hexagonal NbC2 (P6/mmm) / PET-MAD-S 1.6 (machine-learned potential) (remark: doubtful: it relaxed to a cell whose proportions differ from the given one's by over 8%) / second-order elastic constant C11 -574.9 GPa / second-order elastic constant C12 1085 GPa / second-order elastic constant C13 183.0 GPa / second-order elastic constant C33 348.6 GPa / second-order elastic constant C44 43.94 GPa
Mg2BiBr (R3m) / PBE+D3(BJ) (remark: doubtful) / second-order elastic constant C11 42.75 GPa / second-order elastic constant C12 38.08 GPa / second-order elastic constant C13 11.84 GPa / second-order elastic constant C33 14.65 GPa / second-order elastic constant C44 7.69 GPa
trigonal Cu2Ru3 (P-3m1) / MACE-MPA-0 (machine-learned potential) / second-order elastic constant C11 -8.18 GPa / second-order elastic constant C12 424.5 GPa / second-order elastic constant C13 81.29 GPa / second-order elastic constant C33 291.4 GPa / second-order elastic constant C44 -33.67 GPa
MnCl2 (P-3m1), on the lattice of TiCl2 / rVV10 / second-order elastic constant C11 111.3 GPa / second-order elastic constant C12 46.61 GPa / second-order elastic constant C13 18.99 GPa / second-order elastic constant C33 40.83 GPa / second-order elastic constant C44 0.47 GPa / largest single-site spin moment (m_max) 4.263 Bohr magnetons
LaScO3 (P3m1) / SevenNet-l3i5 (machine-learned potential) (remark: doubtful: the cell is unstable against strain in DFT) / second-order elastic constant C11 162.5 GPa / second-order elastic constant C12 129.4 GPa / second-order elastic constant C13 56.46 GPa / second-order elastic constant C33 100.3 GPa / second-order elastic constant C44 48.13 GPa
Ca2PbP2 (P-4m2) / DFT-PBE (remark: doubtful: the cell is unstable against strain in DFT) / second-order elastic constant C11 82.90 GPa / second-order elastic constant C12 30.15 GPa / second-order elastic constant C13 26.21 GPa / second-order elastic constant C33 84.79 GPa / second-order elastic constant C44 -15.90 GPa
MgAg2La (Fm-3m) / PET-OMat-S (machine-learned potential) / second-order elastic constant C11 71.80 GPa / second-order elastic constant C12 48.03 GPa / second-order elastic constant C44 -0.15 GPa
tetragonal In2NSb (P-4m2) / PET-OMAD-S (machine-learned potential) / second-order elastic constant C11 70.05 GPa / second-order elastic constant C12 80.06 GPa / second-order elastic constant C13 59.99 GPa / second-order elastic constant C33 91.39 GPa / second-order elastic constant C44 22.53 GPa